Simulation summary

## Si [No. 227], cleavage along a (111) plane decorated with Cu interstitials, Cu areal density 1.95 nm⁻², i.e. 1 per 4 in-plane primitive cells, uncharged cell, interlayer spacing 2.36 Å at the cut
r²SCAN+rVV10 on r²SCAN geometries results
remark: not checked against measurements; may depend on the slab's thickness; less certain, as the guest may lift the face's reconstruction
change in relaxed ideal work of fracture per Cu atom (energy at the new surface minus that in the bulk, negative if embrittling): -1.44 eV
relative change in relaxed work of separation with respect to the pure crystal: -13.6 %

## gas-phase dissociative electron attachment e⁻ + SbH2(OtBu) → SbH2⁻ + OtBu
B2GP-PLYP-D3(BJ)//ωB97X-D3(BJ) results
remark: not checked against measurements
thermochemical threshold Eth(0 K): 1.55 eV